Simulation summary

compound  case  theory  remark  quadrupole coupling C_Q of ¹⁷O [MHz]
amorphous InGaZnO4 quenched at 270 K/ps  O atom (bonded to 2 Ga and 1 Zn at 1.83 to 1.95 Å), undefected host, quenched structure no. 4  HSE06 on r2SCAN geometries  such values missed their lab check; a learned potential made the glass  5.88